Computed values

* SrPt<sub>4</sub>As<sub>6</sub> in C2/c, monoclinic, (001)-oriented surface: r2SCAN meta-GGA (remark: may be polar) surface energy 1.2 J/m²
* Li<sub>2</sub>WF<sub>6</sub> in P-31m, trigonal: r²SCAN+U (remark: the magnetic order is undecided) net moment 0.2 μB per atom
* Li<sub>2</sub>Mg<sub>3</sub>Si<sub>2</sub> in R-3m, rhombohedral: r²SCAN+rVV10 bulk modulus 52 GPa
* In<sub>4</sub>GeSb<sub>2</sub>Te in I-42m, tetragonal, (110)-oriented surface: r2SCAN meta-GGA adsorption energy of whole H2O in r2SCAN -0.71 eV
* WCd<sub>7</sub>Zn<sub>8</sub>Sn<sub>16</sub>Sb<sub>32</sub> in P-4, tetragonal: r²SCAN+rVV10 net moment 0.0 μB per atom
* YCu3Cr4O12 in Im-3: r²SCAN+rVV10 density 5.98 g/cm³, energy above competing phases -16 meV/atom, cohesive energy 5.37 eV/atom
* Ba2HoCu2CoO7 in Pmmm: r²SCAN+U (remark: 4f moments left out) largest atomic moment 1.73 μB, magnetisation 0.00 T, lead of parallel spins over the best other order -19 meV per magnetic atom
* Li<sub>3</sub>Ag<sub>3</sub>Sn in R3m, rhombohedral, (10-14)-oriented surface: r²SCAN+rVV10 surface energy 0.9 J/m²